First-principles data

Calculations on Pb incorporated on the In sublattice (Pb_In) in a sheet of GaInSeTe (sublattice concentration 1/9) with DFT (PBEsol) yield a substitutional energy of 1.0 eV.
With DFT (PBEsol), we obtain for Ge substituting for As (site 1 of 4) in In5GaAs4Sb2 (space group P3m1) (1 in 12) a substitutional energy of 1.0 eV.
Calculations on Ga incorporated on the Zn sublattice (Ga_Zn) (site 1 of 2) in Zn3AgTi12 (space group P4/mmm, No. 123) (sublattice concentration 1/6) with r2SCAN meta-GGA yield a substitutional energy of -1.0 eV.
Calculations on As incorporated on the Ti sublattice (As_Ti) in SnTi3 (space group Pm-3m, No. 221) (sublattice concentration 1/24) with r2SCAN meta-GGA yield a substitutional energy of -0.7 eV.
With DFT (PBEsol), we obtain for Ir incorporated on the Co sublattice (Ir_Co) (site 2 of 4) in Co8MoNb2Ta (space group P3m1, No. 156) (sublattice concentration 1/24) a substitutional energy of -0.4 eV.
With WC, we obtain for C incorporated on the Si sublattice (C_Si) (site 5 of 7) in Sn4Ge5Si7 (space group P3m1, No. 156) (sublattice concentration 1/21) (remark: doubtful: it includes the strain energy of another functional's geometry) a substitutional energy of 2.7 eV.
Calculations on Ni incorporated on the Si sublattice (Ni_Si) in Sc5Si3 (space group P6_3/mcm, No. 193) (sublattice concentration 1/12) with DFT (PBEsol) yield a substitutional energy of 1.7 eV.
With DFT (PBEsol), we obtain for As substituting for Si (site 2 of 2) in TiRu5Si4 (space group P4/mmm) (1 in 16) a substitutional energy of 1.5 eV.